| Formula | Symmetry | Case | Functional | Volume per atom [Å³/atom] |
|---|---|---|---|---|
| ZnNi2AuN | P4/mmm | - | DFT (r2SCAN) | 11.7 |
| Ti3MoIr2 | Cmmm | - | PET-MAD-S 1.6 (machine-learned potential) | 15.1 |
| half-Heusler TiPtGe | F-43m | at 6 GPa | DFT (r2SCAN) | 17.0 |
| MgLu2CoO6 | R-3 | - | DFT (r2SCAN) | 10.5 |